Simulation summary

Compound & System & Method & Remark & Result \\
\hline
reaction NbI$_5$(g) + 13/4 SiH$_2$Cl$_2$(g) → NbSi$_2$(s) + 5/4 SiI$_4$(g) + 13/2 HCl(g) & - & ωB97M(2) with measured sublimation enthalpies and rev-vdW-DF2's formation energy of the solid & the same calculation in ωB97M-V missed its lab check & reaction enthalpy at 298 K 2.46 eV \\
breaking of a residual Si–Cl bond in SiO$_2$ (modeled as a Si(OSiH$_3$)(OH)$_2$-Cl cluster) by HF$_2$⁻ in water & microsolvated by 3 extra waters, 1 mol/L etchant, associative route & ωB97M-V/C-PCM//B3LYP-D4 & this method missed its lab check & Gibbs energy of the reactant complex relative to the separated reactants (25 °C) 0.8 kJ/mol; Gibbs energy of the first transition state relative to the separated reactants (Si-F forms, 25 °C) 25.1 kJ/mol; Gibbs energy of the intermediate relative to the separated reactants (adduct, 25 °C) -6.4 kJ/mol; Gibbs energy of the second transition state relative to the separated reactants (Si-Cl breaks, 25 °C) -7.4 kJ/mol; Gibbs energy of the product complex relative to the separated reactants (25 °C) -57.3 kJ/mol \\
gaseous B(OH)⁺ & doublet, cation of: hydroxoboron & ωB97X-D3(BJ) & - & B-O distance 1.217 Å \\
SiH3(NEt2) adsorbed on hydroxylated anatase TiO2(001), with 4.7 terminal OH per nm² & coverage 0.78 per nm², reacted: SiC4H14N (with H from the surface, unbound) & RPBE-D3//r2SCAN+rVV10 & not checked against measurements; the real surface's reconstruction is left out; other products may be lower & reactive adsorption energy from the gas (negative if exothermic) -1.10 eV \\